| Crystal | Case | Functional | Remark | Result |
|---|---|---|---|---|
| gaseous TeH(NEtMe) | name: (ethylmethylamido)hydridotellurium | PBE0-D3(BJ)//ωB97X-D3(BJ) | not checked against measurements | VIE 8.18 eV; adiabatic electron affinity for forming the anion as weakly bound fragments 0.79 eV; vertical photodetachment energy of the anion (loosely associated fragments) 2.34 eV |
| gaseous SeMe(SiH3) | name: methyl(silyl)selenium | ωB97M-V//ωB97X-D3(BJ) | not checked against measurements | VIE 8.73 eV; IE_ad 8.49 eV; adiabatic electron affinity for forming the anion as weakly bound fragments 0.03 eV |
| gaseous Zr(OMe)4(OH2) | name: aquatetramethoxozirconium | PBE0-D3(BJ)//ωB97X-D3(BJ) | not checked against measurements | VIE 8.95 eV; IE_ad 8.14 eV |
| gaseous Al(SiMe3)Cl2 | name: dichloro(trimethylsilyl)aluminium | B2GP-PLYP-D3(BJ)//ωB97X-D3(BJ) | not checked against measurements | VIE 9.33 eV; IE_ad 8.52 eV; vertical electron affinity EA_v 0.07 eV; AEA 0.94 eV; anion vertical detachment energy 1.89 eV |
| gaseous InMe(OSiMe3) | name: methyl(trimethylsiloxo)indium | PBE0-D3(BJ)//ωB97X-D3(BJ) | not checked against measurements | VIE 7.46 eV; IE_ad 6.39 eV; vertical electron affinity EA_v 1.39 eV; AEA 1.83 eV; anion vertical detachment energy 2.16 eV |
| gaseous Mo(NtBu)(NMe2) | name: (tert-butylimido)(dimethylamido)molybdenum | ωB97M-V//ωB97X-D3(BJ) | not checked against measurements | VIE 6.96 eV; vertical electron affinity EA_v 0.77 eV; AEA 0.88 eV; anion vertical detachment energy 0.88 eV |
| gaseous SiF(NMe2) | name: (dimethylamido)fluorosilicon | B2GP-PLYP-D3(BJ)//ωB97X-D3(BJ) | not checked against measurements | VIE 9.24 eV; IE_ad 8.77 eV |
| gaseous Co(SiCl3)(CO) | name: carbonyl(trichlorosilyl)cobalt | B2GP-PLYP-D3(BJ)//ωB97X-D3(BJ) | not checked against measurements | VIE 9.18 eV |
| gaseous Sn(OtBu) | name: (tert-butoxo)tin | r²SCAN-D4//ωB97X-D3(BJ) | not checked against measurements | VIE 6.52 eV; IE_ad 6.27 eV; vertical electron affinity EA_v 0.89 eV; AEA 1.04 eV; anion vertical detachment energy 1.11 eV |
| gaseous MnH(CO) | name: carbonylhydridomanganese | CCSD(T)//ωB97X-D3(BJ) | not checked against measurements; spin-contaminated | VIE 7.05 eV; IE_ad 6.52 eV; vertical electron affinity EA_v 0.63 eV; AEA 0.70 eV; anion vertical detachment energy 0.69 eV |
| gaseous AlH2(nPr) | name: dihydrido(propyl)aluminium | r²SCAN-D4//ωB97X-D3(BJ) | this method's mean absolute error is over its lab check's limit | VIE 9.39 eV |
| gaseous As(vinyl)2 | name: divinylarsenic | ωB97M-V//ωB97X-D3(BJ) | not checked against measurements | VIE 7.40 eV; IE_ad 7.35 eV; vertical electron affinity EA_v 1.13 eV; AEA 1.25 eV; anion vertical detachment energy 1.27 eV |
| gaseous GeMe2(OH)2 | name: dihydroxydimethylgermane | CCSD(T)//ωB97X-D3(BJ) | not checked against measurements | VIE 10.64 eV; IE_ad 9.65 eV |
| gaseous MoMeF | name: fluoro(methyl)molybdenum | ωB97M-V//ωB97X-D3(BJ) | not checked against measurements | VIE 8.04 eV; IE_ad 7.93 eV; vertical electron affinity EA_v 0.70 eV |
| gaseous BH2(NMe3) | name: dihydrido(trimethylamine)boron | B2GP-PLYP-D3(BJ)//ωB97X-D3(BJ) | not checked against measurements | VIE 5.62 eV; IE_ad 5.05 eV |
| gaseous AlOBr | name: bromooxoaluminium | CCSD(T)//ωB97X-D3(BJ) | not checked against measurements | VIE 10.16 eV; IE_ad 9.88 eV; vertical electron affinity EA_v 0.96 eV; AEA 1.72 eV; anion vertical detachment energy 2.48 eV |